The reaction Si-H + HCl → Si-Cl + H2 of one molecule with one Si-H bond in a-SiCN:H with 39 at.% H (modeled as Si36N22C28H54) (single site chosen for low TS energy, bond length: 1.49 Å, attacked Si coordination: 1 H + 1 N + 2 C, leaving H coordination: 1 Si) was studied in r2SCAN+rVV10 (remark: barely checked against measurements; the glass is a bond-switching model; probably about 0.2 eV too low, to judge by coupled cluster on molecules), where its transition-state energy (relative to the free gas and the empty glass) equals 0.72 eV and its activation barrier (from the molecule's lowest state beside the bond) equals 1.11 eV.
Within DFT (r2SCAN), yttrium on a hafnium site at an I2-type (0001) stacking fault in Hf in P63/mmc (remark: not checked against measurements) is found to have a segregation energy (on the site nearest the fault plane, negative if bound) of 0.050 eV.
AlBrCl_ads → AlCl_ads + Br_ads on aluminum-terminated Al3Ti(110) was studied in rev-vdW-DF2, where its Al-Br distance in the transition state (breaking bond) equals 3.15 Å, its magnitude of the transition state's imaginary frequency (rigid slab) equals 52 cm-1, its net Bader charge on the adsorbate in the transition state equals -0.91 e and its zero-point correction to the forward barrier equals -0.01 eV.
Within harmonic transition-state theory on r2SCAN+rVV10//rev-vdW-DF2, the reaction Mo(PhMe)* + O* → Mo(cyclo[C(CH2)CHCHCHCHCH])* + OH* on Mo(110) (remark: the same calculation in rev-vdW-DF2 missed its lab check on barriers; the barrier may be far too high, as the path may not begin at the reactant's lowest pose) is found to have a log10 of the forward rate constant in s⁻¹ (200 °C, per site at unit coverages) of -8.1, a log10 of the forward rate constant in s⁻¹ (300 °C, per site at unit coverages) of -4.5, a log10 of the forward rate constant in s⁻¹ (400 °C, per site at unit coverages) of -1.9 and a log10 of the backward rate constant in s⁻¹ (300 °C, per site at unit coverages) of -1.7.
fluorite-type LuH2 in Fm-3m (relaxed using the r2SCAN functional) was studied in DFT (r2SCAN), where its mean Fermi velocity equals 7.88 ×10⁵ m/s.
Within HSE06 on r2SCAN geometries (VASP), Si-site Ge substitution at the I3 (T2) fault lying in the (0001) plane of Si in P63/mmc (charge q = 0, vs. the same site in the bulk crystal) (remark: not checked against measurements) is found to have a site energy (1.2 Å from the fault's middle, in hexagonal stacking) of -0.004 eV and a site energy (2.0 Å from the fault's middle, in cubic stacking) of 0.014 eV.
Cleavage on the (100) plane of TaAl3 in I4/mmm (D022 structure, cut between atomic planes 1.92 Å apart, with Ta and Al outermost on both sides) was studied in PBEsol on rescaled r2SCAN geometries (remark: not checked against measurements), where its relaxed work of separation (both faces together, in the 1×1 cell) equals 4.30 J/m², its rigid work of separation (both faces together, unrelaxed) equals 4.42 J/m² and its peak traction (in rigid separation, estimated at r2SCAN's peak opening) equals 30.1 GPa.
Within rev-vdW-DF2//r2SCAN+rVV10, the etch step *TiF2 + *O + HF(g) + HF(g) → *TiF2-F + *O-H + HF(g) (HF splitting its H-F bond over TiF2 and O, with a second HF as the proton's relay) on fluorinated anatase TiO2(101), with 5.2 terminal F and 5.2 bridging F per nm² (1.16 nm² slab model) (remark: not checked against measurements) is found to have an activation barrier (from the adsorbed state) of 1.22 eV, a transition-state energy (relative to the separated reactants) of 0.65 eV and a reverse barrier (from the adsorbed products) of 0.39 eV.